Calculated properties

Compound, System, Method, Remark, Result
amorphous gallium zinc oxide with an atomic Ga:Zn ratio of 5:1, "O atom (bonded to 2 Ga and 1 Zn; to 3 Ga and 1 Zn without the defect; 3.12 Å from the defect) at an O vacancy (charge 0; the missing O was bonded to 3 Ga; nearest metals Ga at 1.5 Å, Ga at 1.8 Å, Ga at 2.4 Å, Zn at 3.2 Å and Ga at 3.5 Å)", HSE06 on r2SCAN geometries, such values missed their lab check; a learned potential made the glass, C_Q(¹⁷O) 6.09 MHz
non-crystalline InGaZnO4 formed by cooling at 270 kelvin per picosecond, "O atom (bonded to 1 In, 1 Ga and 1 Zn; 2.03 Å from the defect) at interstitial H (charge +1; as a hydroxyl; nearest metals Zn at 2.3 Å, Zn at 2.6 Å, In at 2.7 Å, Ga at 2.7 Å and Zn at 2.7 Å)", HSE06 on r2SCAN geometries, such values missed their lab check; a learned potential made the glass, C_Q(¹⁷O) 5.72 MHz
amorphous gallium zinc oxide with an atomic Ga:Zn ratio of 2:1, "O atom (bonded to 1 Ga and 3 Zn; 3.17 Å from the defect) at an O vacancy (charge +2; the missing O was bonded to 2 Ga and 1 Zn; nearest metals Zn at 1.8 Å, Ga at 2.1 Å, Ga at 2.6 Å, Zn at 3.0 Å and Ga at 3.3 Å)", r2SCAN, "such values missed their lab check; a learned potential made the glass; the sign means little, as η is near 1", C_Q(¹⁷O) 3.54 MHz; electric field gradient asymmetry parameter 0.90
amorphous gallium zinc oxide with an atomic Ga:Zn ratio of 1:1, "O atom (neighbours Ga at 1.82 Å (which has 4 O), Ga at 1.93 Å (5 O), Zn at 2.01 Å (4 O); 1.91 Å from the defect) at an O vacancy (charge +2; the missing O was bonded to 2 Ga and 1 Zn; nearest metals Zn at 2.1 Å, Ga at 2.1 Å, Ga at 2.5 Å, Ga at 3.1 Å and Ga at 3.7 Å)", LAK on r2SCAN geometries, such values missed their lab check; a learned potential made the glass; includes a lasting rearrangement of the glass, C_Q(¹⁷O) 5.16 MHz; electric field gradient asymmetry parameter 0.86
amorphous indium zinc oxide with an atomic In:Zn ratio of 2:1, "O atom (bonded to 4 In; to 3 In without the defect; 2.80 Å from the defect) at an O vacancy with one H 2.8 Å away (charge -1; as H on metal; the missing O was bonded to 3 In; the metals nearest to the vacant site are In at 1.4 Å, Zn at 2.0 Å, Zn at 2.4 Å, In at 2.5 Å and Zn at 3.2 Å)", LAK on r2SCAN geometries, "such values missed their lab check; a learned potential made the glass; the structure isn't a minimum in HSE06; it may ionize in a larger cell; metals trap two of the electrons, and in HSE06 such forms are almost never as stable as charge +1", C_Q(¹⁷O) 2.92 MHz
amorphous In-Ga oxide (In:Ga = 2:1), "O atom (bonded to 4 In; 3.62 Å from the defect) at interstitial H (charge +1; as a hydroxyl; nearest metals Ga at 2.4 Å, In at 2.6 Å, Ga at 2.9 Å, In at 2.9 Å and In at 3.1 Å)", HSE06 on r2SCAN geometries, such values missed their lab check; a learned potential made the glass, C_Q(¹⁷O) -2.61 MHz
amorphous indium gallium oxide with an atomic In:Ga ratio of 1:2, "O atom (bonded to 1 In and 2 Ga; 3.85 Å from the defect) at an O vacancy holding one H (charge -1; as H on metal; the missing O was bonded to 3 Ga; nearest metals Ga at 1.6 Å, In at 2.2 Å, Ga at 2.3 Å, Ga at 2.9 Å and Ga at 3.4 Å)", LAK on r2SCAN geometries, "such values missed their lab check; a learned potential made the glass; metals trap two of the electrons, and in HSE06 such forms are almost never as stable as charge +1", C_Q(¹⁷O) 5.05 MHz
amorphous phase of In-Ga-Zn-O with 4:1:1 cation stoichiometry, "O atom (bonded to 2 In and 1 Ga; 3.11 Å from the defect) at an O vacancy (charge +2; the missing O was bonded to 2 In and 1 Ga; nearest metals Ga at 2.2 Å, In at 2.3 Å, In at 2.4 Å, Zn at 3.0 Å and In at 3.0 Å)", HSE06 on r2SCAN geometries, such values missed their lab check; a learned potential made the glass; includes a lasting rearrangement of the glass, C_Q(¹⁷O) 2.07 MHz